{"formula": "α-AlF3(11-20)", "case": "ligand transfer F* + Hhfac → hfac* + HF, which hands hfac to a top Al atom (originally bonded to 5 F), lateral cell area of 1.39 nm²", "xc": "r2SCAN+rVV10", "O-Al separation at the saddle point (bond formed in the reaction) [angstrom]": 1.77, "H-F separation at the saddle point (bond formed in the reaction) [angstrom]": 0.95, "hydrogen-oxygen distance in the transition-state geometry, for the bond that breaks [angstrom]": 2.23, "fluorine-aluminum distance in the transition-state geometry, for the bond that breaks [angstrom]": 1.94, "lower bound on the magnitude of the transition-state imaginary frequency [cm⁻¹]": 572}
{"formula": "fluorinated α-phase Al2O3(0001) with 15.3 F per square nanometre", "case": "ligand transfer F* + Si(CH3)3(OCH3) → OCH3* + SiF(CH3)3, which hands OCH3 to a top Al atom (originally bonded to 3 O and 3 F), lateral cell area of 1.37 nm²", "xc": "r2SCAN+rVV10", "O-Al separation at the saddle point (bond formed in the reaction) [angstrom]": 1.72, "Si-F separation at the saddle point (bond formed in the reaction) [angstrom]": 2.03, "silicon-oxygen distance in the transition-state geometry, for the bond that breaks [angstrom]": 2.14, "F-Al distance at the transition state, a bond that the reaction breaks, shorter of two [angstrom]": 1.72, "F-Al distance at the transition state, a bond that the reaction breaks, longer of two [angstrom]": 3.11, "lower bound on the magnitude of the transition-state imaginary frequency [cm⁻¹]": 172}